DFT results

bare AlN(10-10), ordered monolayer of the alcohol C4H10O (R-OH → RO* + H*, R = butyl, H* on a surface anion), 2.59 molecules per nm², 2 per cell by rev-vdW-DF2 => number of gauche defects in the tails 0 per cell, mean number of adsorbate–substrate bonds 1.5 per molecule, average O(molecule)–Al(surface) bond distance 1.90 Å
non-crystalline Ga-Zn oxide of metal composition Ga:Zn = 1:2, Zn atom (bonded to 3 O and 1 H; to 4 O without the defect; 1.97 Å from the defect) at an O vacancy holding one H (charge +1; as H on metal; the missing O was bonded to 1 Ga and 3 Zn; nearest metals Ga at 1.9 Å, Zn at 2.0 Å, Zn at 2.5 Å, Zn at 2.6 Å and Zn at 3.5 Å) by r2SCAN (remark: such values missed their lab check; a learned potential made the glass) => zinc-67 quadrupolar coupling C_Q 33.3 MHz, quadrupolar asymmetry parameter ηQ 0.76
the reaction Ni(C2H4)Cl* → NiCl* + C2H4* on Al-terminated NiAl(100) by harmonic transition-state theory on r²SCAN+rVV10//rev-vdW-DF2 (remark: the same calculation in rev-vdW-DF2 missed its lab check on barriers) => base-10 logarithm of the forward reaction rate constant in s⁻¹ at 200 °C 6.5, base-10 logarithm of the forward reaction rate constant in s⁻¹ at 300 °C 7.7, base-10 logarithm of the forward reaction rate constant in s⁻¹ at 400 °C 8.6, common logarithm of the rate constant of the back reaction in s⁻¹ per site, at 300 °C and unit coverages 6.3
GaN(101̄0) with each surface Ga terminated by one F and each surface N by one H, etch step *GaF + HCl(g) → *GaF-Cl + H (on 1 N) (HCl splitting its H-Cl bond), 0.99 nm² cell by rev-vdW-DF2//r²SCAN+rVV10 (remark: not checked against measurements) => energy change on adsorption of the intact reactant (negative if bound) -0.41 eV, relative energy of the product (separated reactants = 0) 0.43 eV
MgZnSe₂ (P4̄m2, #115), point defect Ti_Zn, an ordered alloy by r²SCAN+rVV10 with HSE06 band edges (remark: this method missed its lab check on levels) => zero-phonon line (ZPL) for hole capture at q = 0 1.86 eV, relaxation energy E_rel (hole capture, initial charge 0) 0.41 eV, average phonon energy for hole capture in charge state 0 27 meV, HR factor S, lower limit (h⁺ capture, charge state 0) 14.9, classical nonradiative hole-trapping barrier (defect charge 0 before capture) 1.30 eV, emission FWHM at room temperature for hole capture in charge state 0 0.36 eV
oxygen interstitial near the heterointerface of an amorphous HfO₂ film on amorphous In₃GaZn₂O₈, 0.5 Å into the amorphous In3GaZn2O8 from interface 2, bonded to 1 Hf + 1 O + 2 Zn at charge 0, bonded to 2 Hf + 1 Zn at charge -2 by HSE06 (remark: one site in one model; a metastable level; includes a wider rearrangement of the stack; the defect moves or rebonds away from this site; this method missed its lab check) => vertical defect level above the valence band edge of amorphous In₃GaZn₂O₈, charge state -1 to -2 2.22 eV, relaxation energy after the vertical transition from charge -1 to -2 1.17 eV, ΔQ (-1/-2) 4.0 amu^½ Å
NiSi (Pnma, #62), randomly distributed F_Si substitutional defects, 6.2 per 100 lattice sites, or 12% of the Si sites by PBEsol (remark: many defects may have changed form on relaxing; a cell changed shape, which a film might not allow) => rms displacement u_rms of atoms from their lattice sites 0.19 Å, largest principal strain against the perfect crystal at equal volume, in any cell, uncertain by up to 2 points 5.2 %
otherwise adsorbate-free GaSb(110) surface, reaction PH3(g) + CH3* → PH2* + CH4(g) (exchange with a surface group; the molecule's H atom bonds to the surface group's C atom, and the rest of the molecule stays on the surface) at a surface Ga atom, a neighbouring Sb bears H, 1.58 nm² cell by RPBE//r²SCAN+rVV10 (remark: not checked against measurements) => energy of adsorption before reaction, with negative values for bound states -0.20 eV, reaction energy ΔE, separated reactants → separated products -0.69 eV, pre-desorption reaction energy, from separated reactants to adsorbed products -0.54 eV, E_des of the gaseous product -0.15 eV
gas-phase dissociative electron attachment e⁻ + SbMe2(OiPr) → SbMe2 + OiPr⁻ by r²SCAN-D4//ωB97X-D3(BJ) (remark: not checked against measurements) => reaction threshold energy from thermochemistry at 0 K 1.18 eV
reactant complex of the gas-phase ligand exchange Co(tmeda)Cl2 + SiH2Cl2 → CoH(tmeda)Cl + SiHCl3, quartet; tmeda: tetramethylethylenediamine by PW6B95-D3(BJ)//ωB97X-D3(BJ) (remark: not checked against measurements) => relative enthalpy ΔH at 298 K (isolated reactants taken as zero) -26.4 kJ mol⁻¹
I41/amd TiO₂ (anatase) as a freestanding (101) slab 6 cation layers thick, 2×1 cell, bare, doped with 1 Al for Ti and 1 F for O per 39 Å² cell, dopants in the outermost cation layer by r²SCAN+rVV10 (remark: not checked against measurements) => average effective coordination number of Al 4.9, avg. bond length (Al) 1.845 Å, average Bader charge on the aluminum atoms 2.52 e, average number of cations bonded to F 2, avg. bond length (F) 1.950 Å, average Bader charge on the fluorine atoms -0.81 e
Si₂H₆* → 2 SiH₃* on Br-precovered Mo(321) (6.3 Br/nm²), 1.11 nm² cell by r²SCAN+rVV10//rev-vdW-DF2 (remark: the same calculation in rev-vdW-DF2 missed its lab check on clean surfaces' barriers; the barrier may be far too high, as the path may not begin at the reactant's lowest pose; the layer rearranges into a higher form than its reference, and a lower one may exist; only an estimate, as no saddle converged) => apparent activation barrier, referenced to the gas-phase reactant -0.44 eV